ωB97M-V//ωB97X-D3(BJ) predicts that the gas-phase dissociative ionization e⁻ + YEtCl2 → YCl2⁺ + C2H5 + 2 e⁻ (remark: not checked against measurements) has a thermochemical threshold energy at 0 K of 9.41 eV. CCSD(T)//ωB97X-D3(BJ) gives the gas-phase dissociative ionization e⁻ + SF2Br → SF2⁺ + Br + 2 e⁻ (remark: not checked against measurements) a thermochemical threshold energy at 0 K of 10.44 eV. PBE0-D3(BJ)//ωB97X-D3(BJ) gives the gas-phase ion-pair formation e⁻ + SnCl3(acac) → SnCl2(acac)⁺ + Cl⁻ + e⁻ (acac: acetylacetonato) (remark: not checked against measurements) a thermochemical threshold energy at 0 K of 6.53 eV. ωB97M-V//ωB97X-D3(BJ) predicts that the fragmentation of gaseous S(OH) into S⁻ and OH upon electron attachment (remark: not checked against measurements) has a thermochemical threshold energy at 0 K of 1.25 eV. PBE0-D3(BJ)//ωB97X-D3(BJ) predicts that the gas-phase dissociative electron attachment e⁻ + BF3(NHMe2) → BF2(NHMe2)⁻ (as loosely held pieces) + F (remark: not checked against measurements) has a thermochemical threshold energy at 0 K of 6.85 eV. r2SCAN-D4//ωB97X-D3(BJ) predicts that the gas-phase dissociative ionization e⁻ + Zn(NHtBu) → Zn + NHtBu⁺ (rearranged) + 2 e⁻ (remark: not checked against measurements) has a thermochemical threshold energy at 0 K of 5.90 eV. PBE0-D3(BJ)//ωB97X-D3(BJ) predicts that the gas-phase dissociative electron attachment e⁻ + GeHEt3 → GeHEt2⁻ + C2H5 (remark: not checked against measurements) has a thermochemical threshold energy at 0 K of 1.87 eV. ωB97M-V//ωB97X-D3(BJ) predicts that the gas-phase dissociative ionization e⁻ + MoCl3(OMe) → MoCl2(OMe)⁺ + Cl + 2 e⁻ (remark: not checked against measurements) has a thermochemical threshold energy at 0 K of 11.39 eV. CCSD(T)//ωB97X-D3(BJ) predicts that the gas-phase ion-pair formation e⁻ + SiMe(SiH3) → SiMe⁺ + SiH3⁻ + e⁻ (remark: not checked against measurements) has a thermochemical threshold energy at 0 K of 8.20 eV. CCSD(T)//ωB97X-D3(BJ) predicts that the gas-phase electron-impact dissociative ionization Zr(SiH$_{3}$)$_{4}$ + e⁻ → SiH$_{3}$⁺ + Zr(SiH$_{3}$)$_{3}$ + 2e⁻ (remark: not checked against measurements) has a thermochemical threshold energy at 0 K of 10.47 eV. CCSD(T)//ωB97X-D3(BJ) gives the gas-phase dissociative ionization e⁻ + SnHCl → SnCl + H⁺ + 2 e⁻ (remark: not checked against measurements) a thermochemical threshold energy at 0 K of 16.12 eV. ωB97M-V//ωB97X-D3(BJ) gives the gas-phase ion-pair formation e⁻ + TeH(NEtMe) → Te(NEtMe)⁺ + H⁻ + e⁻ (remark: not checked against measurements; a ground state's spin is unsure; spin-contaminated) a thermochemical threshold energy at 0 K of 9.16 eV. B2GP-PLYP-D3(BJ)//ωB97X-D3(BJ) predicts that the gas-phase dissociative ionization e⁻ + SbH2(OMe) → SbH2⁺ + OCH3 + 2 e⁻ (remark: not checked against measurements) has a thermochemical threshold energy at 0 K of 11.35 eV. CCSD(T)//ωB97X-D3(BJ) gives the gas-phase dissociative ionization e⁻ + SbH2(SMe) → SbH2 + SMe⁺ + 2 e⁻ (remark: not checked against measurements) a thermochemical threshold energy at 0 K of 11.55 eV. CCSD(T)//ωB97X-D3(BJ) predicts that dissociative electron attachment to gas-phase MoBr2(CO)2 yielding MoBr(CO)2⁻ + Br (remark: not checked against measurements) has a thermochemical threshold energy at 0 K of 0.79 eV. CCSD(T)//ωB97X-D3(BJ) gives the gas-phase dissociative ionization e⁻ + ZnHBr → ZnBr + H⁺ + 2 e⁻ (remark: not checked against measurements) a thermochemical threshold energy at 0 K of 16.97 eV. ωB97M-V//ωB97X-D3(BJ) predicts that the gas-phase dissociative electron attachment e⁻ + RhCp(CO)(PF3) → Rh(CO)(PF3)⁻ + Cp (remark: not checked against measurements) has a thermochemical threshold energy at 0 K of 1.67 eV. r2SCAN-D4//ωB97X-D3(BJ) gives the gas-phase dissociative ionization e⁻ + HfCl3(NiPr2) → HfCl3⁺ + NiPr2 + 2 e⁻ (remark: not checked against measurements) a thermochemical threshold energy at 0 K of 11.87 eV. ωB97M-V//ωB97X-D3(BJ) predicts that the gas-phase dissociative electron attachment e⁻ + TiCl2(NEt2) → TiCl2 + NEt2⁻ (remark: not checked against measurements) has a thermochemical threshold energy at 0 K of 2.64 eV. B2GP-PLYP-D3(BJ)//ωB97X-D3(BJ) gives the gas-phase dissociative electron attachment e⁻ + BH2(iPr) → BH2 + iPr⁻ (remark: not checked against measurements) a thermochemical threshold energy at 0 K of 4.41 eV. CCSD(T)//ωB97X-D3(BJ) predicts that Cl-atom loss on electron ionization of gaseous SeHCl (products: SeH⁺ + Cl + 2 e⁻) (remark: not checked against measurements) has a thermochemical threshold energy at 0 K of 12.20 eV. PBE0-D3(BJ)//ωB97X-D3(BJ) predicts that the gas-phase ion-pair formation e⁻ + Ge(OH)(hfac) → Ge(OH)⁺ + hfac⁻ + e⁻ (hfac: hexafluoroacetylacetonato) (remark: not checked against measurements) has a thermochemical threshold energy at 0 K of 7.09 eV. ωB97M-V//ωB97X-D3(BJ) gives gas-phase dissociative attachment (e + GeF(OH) → OH + GeF⁻) (remark: not checked against measurements) a thermochemical threshold energy at 0 K of 3.70 eV. r2SCAN-D4//ωB97X-D3(BJ) gives the gas-phase dissociative ionization e⁻ + SiF4(thf) → SiF3(thf)⁺ + F + 2 e⁻ (thf: tetrahydrofuran) (remark: not checked against measurements) a thermochemical threshold energy at 0 K of 11.79 eV. r2SCAN-D4//ωB97X-D3(BJ) gives the gas-phase dissociative ionization e⁻ + Co(acac) → Co + acac⁺ (rearranged) + 2 e⁻ (acac: acetylacetonato) (remark: not checked against measurements) a thermochemical threshold energy at 0 K of 12.28 eV. B2GP-PLYP-D3(BJ)//ωB97X-D3(BJ) predicts that the dissociative attachment process e + SiH(NiPr$_{2}$) → H⁻ + Si(NiPr$_{2}$) in the gas phase (remark: not checked against measurements) has a thermochemical threshold energy at 0 K of 2.62 eV. B2GP-PLYP-D3(BJ)//ωB97X-D3(BJ) predicts that the gas-phase dissociative ionization e⁻ + IrCl2Br2 → IrCl2Br + Br⁺ + 2 e⁻ (remark: not checked against measurements; a ground state's spin is unsure) has a thermochemical threshold energy at 0 K of 13.57 eV. CCSD(T)//ωB97X-D3(BJ) gives the GeH$_{2}$⁻/GeH$_{2}$(py) DEA channel (gas phase, intact pyridine as the neutral fragment) (py: pyridine) (remark: not checked against measurements) a thermochemical threshold energy at 0 K of 0.00 eV. ωB97M-V//ωB97X-D3(BJ) gives the CH$_{3}$⁻ + CF$_{2}$ fragmentation channel in DEA to gaseous CH$_{3}$CF$_{2}$ (parent molecule: 1,1-difluoroethyl radical) (remark: not checked against measurements) a thermochemical threshold energy at 0 K of 2.44 eV. B2GP-PLYP-D3(BJ)//ωB97X-D3(BJ) predicts that gas-phase dissociative attachment (e + MoCl$_{5}$(NH$_{2}$) → NH$_{2}$ + MoCl$_{5}$⁻) (remark: not checked against measurements) has a thermochemical threshold energy at 0 K of -2.24 eV. ωB97M-V//ωB97X-D3(BJ) predicts that the gas-phase dissociative ionization e⁻ + RhMeF → RhMe + F⁺ + 2 e⁻ (remark: not checked against measurements; a ground state's spin is unsure) has a thermochemical threshold energy at 0 K of 21.31 eV. CCSD(T)//ωB97X-D3(BJ) gives the gas-phase dissociative electron attachment e⁻ + 1-C4H8 → C2H5 + C2H3⁻ (parent molecule: 1-butene) (remark: not checked against measurements) a thermochemical threshold energy at 0 K of 3.55 eV.